rubidium copper tantalum sulfide Rb2CuTaS4 (Fddd)
functional: r2SCAN+rVV10
ratio of bulk to shear moduli (K/G): 2.13
compressional wave velocity: 3.04 km/s
speed of sound (transverse waves): 1.63 km/s
average sound velocity: 1.82 km/s
ΘD: 180 K
minimum phonon thermal conductivity: 0.38 W/(m·K)

actinium aluminum osmium oxide AcAlOsO6 (P312)
functional: DFT (r2SCAN)
electron DOS effective mass: 2.8 mₑ
300 K effective density of conduction-band states NC: 1.2e+20 cm^-3
energy offset of the next same-spin conduction band: 0.02 eV
hole mass: 15 mₑ
m*_DOS,h: 17 mₑ
effective valence band density of states (300 K): 1.7e+21 cm^-3

manganese aluminum tungsten oxide MnAl2WO8 (Cmmm)
functional: hybrid DFT (HSE06)
calculated VBM–CBM gap: 2.3 eV

barium gallium titanium sulfide Ba2GaTiS5 (Cmc21)
functional: r2SCAN+rVV10
Ti 3d-band center vs. VBM (occupied states): -2.38 eV
S 3p orbital occupancy per atom: 5.0
S 3p-band center vs. VBM (occupied states): -3.32 eV

O7S3Si2Sm4 (I41/amd)
functional: hybrid DFT (HSE06)
remark: 4f levels left out
calculated minimum direct energy gap: 3.60 eV

CrNi3Pt4 (I4/mmm)
functional: DFT (r2SCAN)
bulk modulus: 214 GPa

intermetallic YNi2Sn (Fm-3m)
functional: DFT (r2SCAN)
density of states at the Fermi energy: 0.70 per eV per atom

C18H16BrNO2 (P-1)
functional: hybrid DFT (HSE06)
calculated VBM–CBM gap: 3.7 eV